With transition-state theory on rev-vdW-DF2//r²SCAN+rVV10 (no better than guessing on published processes), we obtain for the initial uptake of trimethylindium after the inhibitor (dimethylamino)trimethylsilane (100 Pa; a layer with a one-molecule gap in each cell wherever it stays) on clean Mo(110) vs. amorphous SiO2 with 4.1 OH/nm² (precursor at 10 Pa) (remark: this method missed its lab check on sticking probabilities; first steps on ideal surfaces, not a film's selectivity; one patch of a glass that a learned potential made; the slab has a lower form; this approach missed its lab check on selectivity; uptake on Mo(110) may be too high; uptake on SiO2 may be too high) a log10 of the uptake rate ratio of Mo(110) to SiO2 at 150 °C of 8.4 and a log10 of the uptake rate ratio of Mo(110) to SiO2 at 250 °C of 8.0.